Simulation summary

Rh in Fm-3m, randomly placed I atoms on Rh sites, 2.9 per 100 lattice sites
functional: DFT (PBEsol)
typical distance from I to the nearest I: 4.19 Å
typical distance from I to the nearest Rh: 2.67 Å
typical distance from Rh to the nearest Rh: 2.65 Å